First-principles data

At the r2SCAN+rVV10 shifted to the HSE06 gap level, MgN2I2 in C2/m shows a zero-frequency electronic refractive index of 1.84, an ε∞ of 3.38, a RI at 589 nm of 1.88, a birefringence in the long-wavelength limit of 0.089, a birefringence Δn at 589 nm of 0.097 and an Abbe value of 27.

At the r2SCAN+rVV10 shifted to the HSE06 gap level, Cs2RbAlCl6 in Fm-3m shows a zero-frequency electronic refractive index of 1.65, an ε∞ of 2.74, a RI at 589 nm of 1.67, an Abbe value of 50, a direct optical absorption onset E_onset at 1 μm⁻¹ of 6.67 eV and a calculated absorption threshold measured from the band-gap energy of 0.45 eV.

According to r2SCAN shifted to the HSE06 gap, AgNd3SiS7 in P63 has a zero-frequency electronic refractive index of 2.56, an ε∞ of 6.55, a RI at 589 nm of 2.71, a birefringence in the long-wavelength limit of 0.044, a birefringence Δn at 589 nm of 0.061 and an Abbe value of 13.

At the r2SCAN+rVV10 shifted to the HSE06 gap level, VAg3Te4 in P-43m shows a zero-frequency electronic refractive index of 3.03, an ε∞ of 9.18, a RI at 589 nm of 2.96, a direct optical absorption onset E_onset at 1 μm⁻¹ of 1.66 eV, a calculated absorption threshold measured from the band-gap energy of 0.47 eV and a direct optical absorption onset E_onset at 10 μm⁻¹ of 1.82 eV.

At the r2SCAN shifted to the HSE06 gap level, Ba4B11O20F in Cmc21 shows a zero-frequency electronic refractive index of 1.63, an ε∞ of 2.64, a RI at 589 nm of 1.64, a birefringence in the long-wavelength limit of 0.014, a birefringence Δn at 589 nm of 0.015 and an Abbe value of 76.

At the r2SCAN shifted to the HSE06 gap level, Rh4Ta3LiSb4 in I-42m shows a zero-frequency electronic refractive index of 3.90, an ε∞ of 15.2, a RI at 589 nm of 4.81, a birefringence in the long-wavelength limit of 0.002, a birefringence Δn at 589 nm of 0.048 and a direct optical absorption onset E_onset at 1 μm⁻¹ of 1.96 eV.

At the r2SCAN shifted to the HSE06 gap level, NiAs-type MnSe shows a zero-frequency electronic refractive index of 2.91, an ε∞ of 8.45, a RI at 589 nm of 3.24, a birefringence in the long-wavelength limit of 0.049, a birefringence Δn at 589 nm of 0.039 and a direct optical absorption onset E_onset at 1 μm⁻¹ of 2.69 eV. In experiments on MnSe (Fm-3m), the refractive index is 3.12 (at 589 nm). In experiments on MnSe (α, Fm-3m), the electronic permittivity is 8 (between 0.1 and 1.0 eV, infrared reflectivity dispersion analysis).

According to r2SCAN+U shifted to the HSE06 gap, ScMoF6 in Fm-3m has a zero-frequency electronic refractive index of 1.52, an ε∞ of 2.30, a RI at 589 nm of 1.54, an Abbe value of 32, a direct optical absorption onset E_onset at 1 μm⁻¹ of 4.46 eV and a calculated absorption threshold measured from the band-gap energy of 0.45 eV.

At the r2SCAN+rVV10 shifted to the HSE06 gap level, C8H11NO2S in P-1 shows a zero-frequency electronic refractive index of 1.72, an ε∞ of 2.97, a RI at 589 nm of 1.76, a birefringence in the long-wavelength limit of 0.275, a birefringence Δn at 589 nm of 0.307 and an Abbe value of 29.

According to r2SCAN shifted to the HSE06 gap, SrTeO4 in C2/c has a zero-frequency electronic refractive index of 1.85, an ε∞ of 3.43, a RI at 589 nm of 1.89, a birefringence in the long-wavelength limit of 0.066, a birefringence Δn at 589 nm of 0.074 and an Abbe value of 32.

At the r2SCAN shifted to the HSE06 gap level, TaSc2LiO6 in R3 shows a zero-frequency electronic refractive index of 1.98, an ε∞ of 3.93, a RI at 589 nm of 2.02, a birefringence in the long-wavelength limit of 0.053, a birefringence Δn at 589 nm of 0.057 and an Abbe value of 39.

According to r2SCAN shifted to the HSE06 gap, Ag3LiRb4F12 in Im-3m has a zero-frequency electronic refractive index of 2.73, an ε∞ of 7.48, a direct optical absorption onset E_onset at 1 μm⁻¹ of 1.25 eV, a calculated absorption threshold measured from the band-gap energy of 0.16 eV, a direct optical absorption onset E_onset at 10 μm⁻¹ of 1.35 eV and a direct absorption coefficient at 589 nm of 61 per μm.

At the r2SCAN shifted to the HSE06 gap level, K2HAsO4·6H2O in Cc shows a zero-frequency electronic refractive index of 1.48, an ε∞ of 2.19, a RI at 589 nm of 1.49, a birefringence in the long-wavelength limit of 0.014, a birefringence Δn at 589 nm of 0.015 and an Abbe value of 69.

At the r2SCAN+rVV10 shifted to the HSE06 gap level, C13H8ClCuN5O in P21/m shows a zero-frequency electronic refractive index of 1.85, an ε∞ of 3.43, a RI at 589 nm of 1.90, a birefringence in the long-wavelength limit of 0.492, a birefringence Δn at 589 nm of 0.538 and an Abbe value of 25.

According to r2SCAN+rVV10 shifted to the HSE06 gap, Ca6Sb3P in P21/c has a zero-frequency electronic refractive index of 2.85, an ε∞ of 8.12, a RI at 589 nm of 3.94, a birefringence in the long-wavelength limit of 0.064, a birefringence Δn at 589 nm of 0.365 and a direct optical absorption onset E_onset at 1 μm⁻¹ of 1.88 eV.

According to r2SCAN shifted to the HSE06 gap, Hf3Mn2S8 in C2/m has a zero-frequency electronic refractive index of 2.76, an ε∞ of 7.63, a RI at 589 nm of 3.21, a birefringence in the long-wavelength limit of 0.088, a birefringence Δn at 589 nm of 0.277 and a direct optical absorption onset E_onset at 1 μm⁻¹ of 2.10 eV.

At the r2SCAN shifted to the HSE06 gap level, U2CsO4F5 in Cmcm shows a zero-frequency electronic refractive index of 1.60, an ε∞ of 2.57, a RI at 589 nm of 1.62, a birefringence in the long-wavelength limit of 0.180, a birefringence Δn at 589 nm of 0.183 and an Abbe value of 54.

According to r2SCAN+rVV10 shifted to the HSE06 gap, C12H8MnN4S2 in C2/c has a zero-frequency electronic refractive index of 1.87, an ε∞ of 3.50, a RI at 589 nm of 1.93, a birefringence in the long-wavelength limit of 0.362, a birefringence Δn at 589 nm of 0.402 and an Abbe value of 20.

At the r2SCAN shifted to the HSE06 gap level, CsHF3 in P21/c shows a zero-frequency electronic refractive index of 1.51, an ε∞ of 2.28, a RI at 589 nm of 1.55, a birefringence in the long-wavelength limit of 0.273, a birefringence Δn at 589 nm of 0.343 and an Abbe value of 14.

According to r2SCAN+rVV10 shifted to the HSE06 gap, ReTl2I2Br4 in C2/m has a zero-frequency electronic refractive index of 2.37, an ε∞ of 5.62, a RI at 589 nm of 2.59, a birefringence in the long-wavelength limit of 0.019, a birefringence Δn at 589 nm of 0.030 and a direct optical absorption onset E_onset at 1 μm⁻¹ of 2.54 eV.

According to r2SCAN+rVV10 shifted to the HSE06 gap, C12H32CuLi2O18 in P1 has a zero-frequency electronic refractive index of 1.54, an ε∞ of 2.38, a RI at 589 nm of 1.55, a birefringence in the long-wavelength limit of 0.039, a birefringence Δn at 589 nm of 0.045 and an Abbe value of 65.

At the r2SCAN shifted to the HSE06 gap level, CrBeKS3 in Cmcm shows a zero-frequency electronic refractive index of 2.38, an ε∞ of 5.67, a RI at 589 nm of 2.65, a birefringence in the long-wavelength limit of 0.252, a birefringence Δn at 589 nm of 0.499 and a direct optical absorption onset E_onset at 1 μm⁻¹ of 2.45 eV.

At the r2SCAN shifted to the HSE06 gap + SOC level, Sr4Bi2S in I4/mmm shows a zero-frequency electronic refractive index of 3.19, an ε∞ of 10.2, a RI at 589 nm of 3.32, a birefringence in the long-wavelength limit of 0.216, a birefringence Δn at 589 nm of 0.003 and a direct optical absorption onset E_onset at 1 μm⁻¹ of 0.74 eV.

According to r2SCAN+U shifted to the HSE06 gap, CoKO2 in P4/nmm has a zero-frequency electronic refractive index of 1.93, an ε∞ of 3.73, a RI at 589 nm of 2.01, a birefringence in the long-wavelength limit of 0.172, a birefringence Δn at 589 nm of 0.187 and an Abbe value of 14.